Simulation summary

transition-state theory on rev-vdW-DF2//r²SCAN+rVV10 predicts that the reaction Mo(cht)(CO)3 → MoC10H8O3* (in which its C bonds to the surface's N; Mo(cht)(CO)3 = tricarbonyl(cycloheptatriene)molybdenum) on bare TiN(100) slab (1.16 nm² slab cell, gas phase at 10 Pa) (remark: this method missed its lab check on sticking probabilities; the adsorbed molecule has a nearly broken bond; the product can fall back, so it assumes a further step that takes 1 s; with estimated vibrations) has a common logarithm of the net per-site reaction rate in s⁻¹ at 150 °C, competition from other reactions ignored of -7.4, a common logarithm of the net per-site reaction rate in s⁻¹ at 250 °C, competition from other reactions ignored of -5.9, a common logarithm of the net per-site reaction rate in s⁻¹ at 350 °C, competition from other reactions ignored of -5.6 and a common logarithm of the net per-site reaction rate in s⁻¹ at 450 °C, competition from other reactions ignored of -6.8.
r²SCAN+rVV10 predicts that an isolated slab with 3 metal-atom layers built from bulk P21/c Hf0.5Zr0.5O2 in the (-111) orientation (hafnium and zirconium occupying alternate planes, 4 H2O added to each face of the 44 Å² cell) (remark: not checked against measurements) has a ⟨M–O⟩ bond length of 3-coordinated surface O atoms of 2.13 Å, a Bader partial charge averaged over surface oxygen atoms bridging 3 cations of -1.32 e, a ⟨M–O⟩ bond length of 4-coordinated surface O atoms of 2.19 Å, a Bader partial charge averaged over surface oxygen atoms bridging 4 cations of -1.35 e, an average bond length of surface OH bonded to 1 metal atom of 2.16 Å and a mean QTAIM charge of surface OH with 1 nearest-neighbour cation of -0.69 e.
ωB97M-V//ωB97X-D3(BJ) predicts that gaseous HfCl(OMe) (name: chloro(methoxo)hafnium) (remark: the spin-orbit correction may lower a closed shell slightly too much) has an energy of the relaxed cation relative to the cation at the neutral geometry of -0.54 eV and an E(anion, optimized) − E(anion, neutral geometry) of -0.12 eV.
DD-r²SCAN gives Sn at the Zn position (Sn_Zn) in cubic zinc sulphide (net magnetization 1 μB (q = +1), 0 μB (q = 0)) a configuration-coordinate difference ΔQ between the q = +1 and q = 0 equilibrium geometries of 5.45 amu^½ Å and a largest single-atom relaxation between charge states +1 and 0 of 0.34 Å.